Relaxed structures from a DFT study of Ge on In's site at the In core of the 90° Shockley partial in InP (F-43m)

They can include metastable forms and reference structures, such as a clean host or a free molecule. Learned potentials proposed many of the starting structures, and made any amorphous part.

The defect in the dipole's cell (GeIn287P288, charge +3), relaxed in r2SCAN:
576
Lattice="20.4103 -20.5032 0.021 22.9027 20.5032 -0.0398 0 0 16.707" pbc="T T T"
P 11.418 -10.676 0.019
In 21.086 -9.82 0.004
P 21.137 -7.262 0.006
P 28.306 -7.27 0.005
In 16.335 -6.404 0.003
In 23.548 -6.4 0.004
In 30.704 -6.428 0.024
P 30.784 -3.864 0.01
P 37.697 -3.929 -0.004
P 16.478 -3.845 0.004
P 23.693 -3.84 0
In 18.929 -2.989 0.007
In 26.1 -2.96 -0.007
P 19.317 -0.449 0.019
In 21.738 0.438 -0.009
P 36.878 2.934 -0.01
P 22.058 2.984 -0.004
In 17.377 3.903 -0.006
In 24.481 3.861 -0.01
P 17.433 6.441 0.006
P 24.593 6.416 -0.005
P 31.88 6.355 0.036
In 34.304 7.24 -0.01
In 19.831 7.281 -0.005
In 27.015 7.258 -0.002
P 12.65 9.802 -0.014
P 19.838 9.83 0.003
P 27.05 9.822 -0.009
In 15.047 10.636 0.032
In 22.235 10.689 -0.012
In 29.469 10.669 0.001
P 22.182 13.247 -0.02
P 29.438 13.239 -0.023
In 17.395 14.028 -0.006
In 24.584 14.094 -0.029
In 31.864 3.775 0.11
P 15.008 13.18 0.088
In 14.572 0.585 0.199
In 33.188 -3.086 0.289
P 33.938 -0.615 0.901
In 12.03 0.652 1.355
P 36.012 -0.631 1.739
P 12.725 -3.687 1.95
In 12.662 -6.291 2.039
P 30.046 -0.499 2.005
In 25.376 0.443 1.994
In 40.864 0.447 2.03
P 11.441 3.069 1.967
In 6.739 3.912 2.02
In 13.809 3.978 2.037
In 9.072 7.285 2.041
In 23.23 17.508 2.041
P 22.876 20.06 2.029
P 17.628 -17.51 2.083
In 20.03 -16.645 2.089
P 19.913 -14.095 2.089
P 27.089 -14.061 2.077
In 15.026 -13.27 2.096
In 22.311 -13.232 2.089
P 15.035 -10.688 2.093
P 22.287 -10.681 2.088
P 29.454 -10.684 2.085
In 31.862 -9.89 2.089
In 10.211 -9.778 2.108
In 17.462 -9.828 2.096
In 24.686 -9.824 2.086
P 31.847 -7.357 2.094
P 17.517 -7.26 2.103
P 24.724 -7.272 2.087
P 10.227 -7.181 2.087
In 19.945 -6.408 2.096
In 27.122 -6.421 2.086
P 27.227 -3.865 2.077
P 5.203 -3.848 2.092
P 20.096 -3.847 2.103
In 36.518 -3.143 2.1
In 7.631 -3.021 2.111
In 15.269 -2.952 2.068
In 22.524 -2.973 2.086
In 29.623 -3.039 2.093
P 7.134 -0.467 2.052
P 22.929 -0.431 2.064
In 4.671 0.437 2.057
In 18.227 0.431 2.137
P 4.388 2.984 2.065
P 18.484 2.981 2.089
P 25.7 2.989 2.064
In 35.542 3.715 2.077
In 28.157 3.82 2.072
In 20.889 3.851 2.087
P 35.506 6.314 2.067
P 20.994 6.406 2.087
P 28.237 6.388 2.08
P 13.844 6.497 2.081
In 30.672 7.229 2.128
In 16.257 7.28 2.095
In 23.398 7.273 2.084
P 16.248 9.818 2.116
P 23.429 9.832 2.08
P 30.702 9.815 2.091
In 18.642 10.668 2.094
In 25.839 10.68 2.078
P 18.589 13.218 2.093
P 25.8 13.244 2.065
In 20.975 14.086 2.073
In 28.213 14.088 2.068
P 20.846 16.643 2.053
In 34.228 -6.535 2.223
P 15.825 -0.448 2.166
P 33.031 2.882 2.248
P 34.169 -3.999 2.411
In 32.35 0.413 2.648
P 12.027 -0.344 3.883
P 39.585 -0.436 4.05
In 28.823 0.425 4.038
In 37.093 0.426 3.986
P 13.858 -7.183 4.147
In 11.585 -2.887 4.106
P 26.435 -0.442 4.132
In 1.146 0.435 4.149
P 14.892 2.989 4.125
P 36.853 2.969 4.145
In 39.289 3.837 4.125
In 10.354 3.922 4.08
P 10.264 6.454 4.131
P 24.444 16.644 4.135
In 19.645 17.526 4.13
P 21.233 -17.521 4.175
In 23.615 -16.644 4.178
P 16.277 -14.106 4.176
P 23.505 -14.1 4.178
In 18.694 -13.247 4.176
In 25.89 -13.236 4.175
P 11.416 -10.681 4.191
P 18.678 -10.688 4.177
P 25.858 -10.695 4.177
In 28.253 -9.863 4.172
In 13.829 -9.775 4.168
In 21.09 -9.83 4.178
P 21.142 -7.274 4.178
P 28.251 -7.328 4.177
In 30.663 -6.588 4.188
In 16.313 -6.375 4.186
In 23.549 -6.411 4.176
In 9.019 -6.296 4.184
P 30.642 -4.067 4.166
P 23.688 -3.855 4.17
P 37.711 -3.901 4.202
P 16.425 -3.808 4.195
P 9.044 -3.676 4.176
In 3.941 -3.011 4.176
In 18.899 -2.973 4.183
In 26.092 -2.988 4.164
P 3.571 -0.456 4.166
P 19.33 -0.437 4.244
In 14.578 0.434 4.19
In 21.773 0.435 4.18
In 7.844 0.654 4.162
P 29.351 2.945 4.183
P 22.073 2.984 4.168
P 7.93 3.135 4.151
In 17.308 3.838 4.169
In 24.496 3.853 4.156
P 31.875 6.348 4.24
P 17.401 6.393 4.184
P 24.607 6.415 4.165
In 34.304 7.23 4.16
In 12.659 7.304 4.169
In 19.804 7.251 4.175
In 27.028 7.27 4.165
P 12.641 9.834 4.177
P 19.827 9.806 4.178
P 27.072 9.841 4.162
In 15.055 10.622 4.213
In 22.223 10.674 4.17
In 29.493 10.708 4.172
P 22.176 13.233 4.161
P 29.497 13.295 4.152
In 17.398 14.047 4.187
In 24.576 14.084 4.153
In 31.846 3.767 4.331
P 15.029 13.158 4.265
In 32.927 -3.122 4.49
P 32.249 -0.635 5.127
P 30.17 -0.633 5.949
P 36.126 -0.502 6.129
In 40.832 0.435 6.142
In 11.357 0.644 6.079
In 29.584 -3.127 6.24
In 7.644 -2.995 6.249
In 25.345 0.457 6.248
P 4.401 2.986 6.242
P 11.454 3.131 6.231
In 28.122 3.85 6.244
In 13.889 3.925 6.248
P 35.555 6.402 6.249
P 13.843 6.456 6.249
In 9.075 7.292 6.223
P 25.808 13.245 6.239
In 20.978 14.096 6.247
In 28.221 14.092 6.236
P 20.845 16.655 6.222
In 23.232 17.519 6.222
P 22.877 20.071 6.19
P 17.607 -17.517 6.257
In 20.018 -16.657 6.261
P 19.904 -14.103 6.268
P 27.094 -14.056 6.271
In 15.068 -13.225 6.263
In 22.305 -13.242 6.269
P 15.051 -10.657 6.251
P 22.279 -10.69 6.27
P 29.456 -10.675 6.26
In 31.859 -9.863 6.291
In 10.212 -9.783 6.281
In 17.477 -9.818 6.262
In 24.679 -9.835 6.269
P 17.53 -7.258 6.257
P 24.711 -7.284 6.269
P 31.847 -7.33 6.3
P 10.226 -7.186 6.28
In 19.955 -6.406 6.263
In 27.11 -6.449 6.268
In 12.667 -6.321 6.257
P 20.104 -3.851 6.258
P 27.19 -3.898 6.264
P 5.22 -3.841 6.257
P 12.733 -3.721 6.255
In 22.53 -2.98 6.259
In 36.51 -3.048 6.273
In 15.246 -2.92 6.3
P 7.16 -0.435 6.315
P 22.933 -0.44 6.265
In 4.696 0.44 6.259
In 18.078 0.439 6.301
P 18.469 2.979 6.26
P 25.68 3.001 6.254
In 20.886 3.842 6.251
In 35.636 3.841 6.274
In 6.749 3.917 6.282
P 20.995 6.402 6.261
P 28.226 6.411 6.262
In 16.251 7.271 6.276
In 23.402 7.267 6.252
In 30.658 7.256 6.305
P 16.247 9.811 6.301
P 23.434 9.828 6.255
P 30.697 9.833 6.268
In 18.644 10.658 6.266
In 25.845 10.678 6.25
P 18.599 13.206 6.266
In 34.24 -6.523 6.368
P 15.583 -0.367 6.391
P 33.218 2.939 6.428
P 34.193 -3.982 6.485
In 33.844 0.463 6.817
P 10.554 -0.509 8.159
In 29.121 0.434 8.191
In 37.362 0.403 8.161
P 21.231 -17.522 8.347
In 23.613 -16.646 8.35
In 13.841 -9.81 8.348
In 28.279 -9.816 8.348
P 13.893 -7.234 8.323
In 16.335 -6.403 8.348
P 16.483 -3.843 8.34
In 11.304 -3.007 8.284
In 26.1 -2.96 8.345
P 39.753 -0.455 8.267
P 19.32 -0.446 8.342
P 26.631 -0.433 8.262
In 1.163 0.434 8.332
In 21.74 0.44 8.329
P 36.879 2.935 8.341
P 7.951 3.033 8.344
P 22.06 2.987 8.344
P 29.385 2.974 8.31
In 24.482 3.863 8.341
In 39.29 3.853 8.317
In 10.302 3.972 8.345
P 24.594 6.419 8.347
P 10.264 6.49 8.316
In 34.303 7.241 8.342
In 12.674 7.286 8.343
P 12.654 9.815 8.345
P 27.051 9.826 8.345
In 22.243 10.698 8.344
P 29.441 13.245 8.336
P 22.193 13.257 8.336
In 17.398 14.031 8.349
In 24.596 14.106 8.33
P 24.476 16.669 8.31
In 19.644 17.493 8.317
P 16.278 -14.091 8.356
P 23.516 -14.096 8.354
In 18.694 -13.235 8.355
In 25.9 -13.217 8.364
P 11.417 -10.676 8.371
P 18.674 -10.676 8.356
P 25.882 -10.671 8.358
In 21.086 -9.819 8.355
P 21.137 -7.261 8.357
P 28.305 -7.267 8.357
In 8.948 -6.388 8.375
In 23.548 -6.4 8.356
In 30.705 -6.428 8.379
P 30.783 -3.864 8.364
P 37.699 -3.926 8.35
P 8.858 -3.811 8.384
P 23.693 -3.84 8.352
In 3.982 -2.987 8.357
In 18.933 -2.986 8.35
P 3.637 -0.43 8.392
P 15.013 3.114 8.355
In 17.396 3.915 8.361
P 31.88 6.355 8.39
P 17.444 6.453 8.364
In 19.84 7.29 8.353
In 27.016 7.261 8.352
P 19.846 9.839 8.358
In 15.052 10.644 8.39
In 29.47 10.673 8.359
P 15.01 13.187 8.444
In 8.231 0.506 8.466
In 31.863 3.775 8.463
In 33.187 -3.086 8.642
In 14.564 0.606 8.562
P 33.935 -0.615 9.252
In 12.085 0.613 9.856
P 36.01 -0.629 10.089
P 12.775 -3.747 10.302
In 25.374 0.444 10.344
P 17.628 -17.507 10.433
In 20.031 -16.642 10.435
P 19.911 -14.091 10.439
P 27.095 -14.088 10.448
In 15.026 -13.271 10.447
In 22.309 -13.23 10.437
P 15.035 -10.689 10.443
P 22.285 -10.679 10.439
P 29.448 -10.667 10.438
In 31.861 -9.888 10.449
In 17.461 -9.827 10.446
In 24.684 -9.82 10.442
P 24.722 -7.269 10.441
In 19.945 -6.405 10.446
In 27.12 -6.419 10.439
In 12.682 -6.334 10.392
P 27.225 -3.863 10.431
In 22.524 -2.97 10.436
In 29.622 -3.039 10.447
In 15.302 -2.945 10.416
P 30.044 -0.498 10.36
P 22.926 -0.428 10.41
In 40.86 0.45 10.371
P 4.378 2.988 10.426
P 11.439 3.043 10.385
P 18.505 2.983 10.447
P 25.7 2.991 10.416
In 35.541 3.715 10.428
In 28.158 3.82 10.425
In 6.736 3.875 10.418
In 20.904 3.858 10.442
In 13.803 3.968 10.413
P 35.506 6.313 10.418
P 21.005 6.414 10.442
P 28.238 6.389 10.434
P 13.846 6.49 10.445
In 9.059 7.307 10.398
In 23.408 7.284 10.438
P 23.441 9.845 10.435
P 30.703 9.815 10.447
In 18.643 10.669 10.449
In 25.852 10.702 10.432
P 18.591 13.219 10.447
P 25.826 13.271 10.422
In 20.977 14.088 10.427
In 28.24 14.134 10.427
P 20.847 16.645 10.406
In 23.231 17.511 10.394
P 22.868 20.06 10.361
In 10.214 -9.785 10.465
P 31.846 -7.355 10.45
P 17.517 -7.258 10.451
P 10.237 -7.191 10.452
P 5.255 -3.79 10.459
P 20.095 -3.844 10.451
In 36.516 -3.142 10.453
In 7.679 -2.907 10.531
P 15.877 -0.445 10.491
In 18.263 0.43 10.472
In 4.795 0.461 10.509
In 30.672 7.23 10.483
In 16.257 7.279 10.454
P 16.249 9.818 10.473
In 34.227 -6.533 10.579
P 33.031 2.881 10.601
P 7.311 -0.31 10.733
P 34.167 -3.997 10.765
In 32.349 0.413 11.001
P 12.277 -0.441 12.211
In 37.088 0.426 12.335
In 11.65 -2.926 12.447
P 39.576 -0.438 12.39
In 28.82 0.425 12.392
P 21.218 -17.514 12.526
In 23.598 -16.631 12.529
P 16.274 -14.103 12.529
P 23.497 -14.089 12.529
In 18.691 -13.244 12.527
In 25.888 -13.238 12.529
P 11.421 -10.69 12.545
P 18.676 -10.685 12.53
P 25.855 -10.696 12.531
In 28.246 -9.855 12.527
In 13.835 -9.785 12.527
In 21.087 -9.827 12.529
P 21.138 -7.27 12.531
P 28.248 -7.321 12.531
P 13.867 -7.197 12.512
In 30.661 -6.586 12.543
In 16.318 -6.377 12.538
In 23.546 -6.405 12.529
In 9.032 -6.283 12.544
P 30.64 -4.066 12.52
P 16.436 -3.81 12.55
P 23.683 -3.849 12.524
P 9.092 -3.662 12.548
In 3.936 -2.998 12.528
In 18.907 -2.971 12.538
In 26.09 -2.987 12.518
P 3.518 -0.456 12.494
P 26.43 -0.44 12.486
In 1.112 0.443 12.482
In 21.784 0.437 12.533
P 29.35 2.944 12.536
P 7.88 2.968 12.524
P 14.92 2.973 12.478
P 22.082 2.986 12.523
P 36.851 2.969 12.497
In 17.32 3.839 12.525
In 39.287 3.84 12.476
In 10.255 3.936 12.459
In 24.503 3.856 12.51
P 17.407 6.392 12.539
P 24.612 6.419 12.519
P 10.239 6.465 12.478
In 34.306 7.224 12.513
In 12.646 7.286 12.53
In 19.808 7.253 12.529
In 27.032 7.277 12.518
P 12.636 9.82 12.533
P 19.829 9.807 12.531
P 27.078 9.849 12.516
In 22.226 10.676 12.523
In 29.498 10.72 12.525
P 22.179 13.235 12.514
P 29.509 13.31 12.508
In 17.395 14.043 12.54
In 24.578 14.088 12.506
P 24.443 16.646 12.487
In 19.64 17.525 12.48
P 37.707 -3.905 12.554
P 19.346 -0.437 12.594
In 14.692 0.412 12.567
P 31.876 6.345 12.594
In 15.048 10.615 12.568
P 15.026 13.152 12.619
Ge 8.346 0.639 12.733
In 31.845 3.765 12.684
In 32.926 -3.121 12.844
P 32.249 -0.634 13.481
In 10.861 0.6 13.992
P 30.169 -0.632 14.303
P 36.13 -0.502 14.484
P 7.038 -0.348 14.459
In 40.807 0.434 14.487
P 11.4 3.035 14.526
P 22.842 20.066 14.521
P 17.597 -17.517 14.609
In 20.006 -16.653 14.614
P 19.897 -14.099 14.621
P 27.089 -14.083 14.613
In 15.069 -13.225 14.621
In 22.298 -13.238 14.621
P 15.052 -10.656 14.615
P 22.275 -10.685 14.622
P 29.449 -10.671 14.614
In 31.855 -9.867 14.643
In 10.216 -9.79 14.632
In 17.478 -9.817 14.618
In 24.675 -9.829 14.619
P 17.529 -7.256 14.616
P 24.708 -7.279 14.621
P 10.236 -7.197 14.629
In 19.954 -6.405 14.62
In 27.109 -6.448 14.625
In 12.675 -6.324 14.619
P 27.189 -3.896 14.619
P 5.227 -3.819 14.603
P 20.102 -3.849 14.619
P 12.749 -3.73 14.626
In 29.583 -3.125 14.594
In 22.529 -2.978 14.616
In 36.51 -3.049 14.626
In 7.635 -2.908 14.562
P 22.929 -0.438 14.627
In 4.617 0.466 14.571
In 25.343 0.458 14.605
P 4.362 3.006 14.599
P 18.481 2.976 14.614
P 25.681 3.001 14.61
In 20.893 3.843 14.607
In 28.123 3.85 14.598
In 35.637 3.839 14.628
In 6.731 3.881 14.616
In 13.82 3.854 14.573
P 13.825 6.403 14.598
P 20.999 6.402 14.614
P 28.227 6.411 14.614
P 35.556 6.4 14.604
In 16.227 7.246 14.625
In 9.06 7.298 14.573
In 23.405 7.269 14.606
P 23.437 9.831 14.608
P 30.699 9.832 14.619
In 18.633 10.646 14.618
In 25.849 10.685 14.603
P 18.592 13.196 14.618
P 25.815 13.252 14.591
In 20.97 14.089 14.597
In 28.228 14.111 14.589
P 20.834 16.649 14.573
In 23.218 17.516 14.569
P 31.846 -7.333 14.654
In 34.239 -6.524 14.721
In 15.257 -2.931 14.659
In 18.117 0.434 14.667
In 30.659 7.255 14.657
P 16.237 9.792 14.652
P 34.193 -3.983 14.838
P 15.645 -0.389 14.773
P 33.218 2.937 14.782
In 33.847 0.462 15.172
P 10.518 -0.458 16.321
In 29.121 0.434 16.545
In 37.364 0.402 16.52
In 11.271 -2.936 16.6
P 39.755 -0.455 16.628
P 26.631 -0.433 16.617
In 8.166 0.459 16.622
In 10.275 3.946 16.613
P 21.215 -17.521 16.702
In 23.594 -16.638 16.711
P 16.278 -14.093 16.713
P 23.509 -14.09 16.708
In 18.694 -13.236 16.713
In 25.895 -13.213 16.695
P 18.674 -10.676 16.712
P 25.88 -10.668 16.704
In 13.839 -9.802 16.71
In 28.279 -9.82 16.706
P 13.889 -7.223 16.694
In 8.944 -6.388 16.705
P 8.847 -3.814 16.681
In 3.957 -3.003 16.696
P 3.54 -0.455 16.68
In 1.099 0.43 16.668
P 7.93 3.004 16.676
P 29.386 2.975 16.664
P 14.992 3.096 16.687
In 39.288 3.852 16.675
P 10.255 6.471 16.652
In 12.663 7.27 16.679
P 24.454 16.654 16.657
In 19.641 17.492 16.671
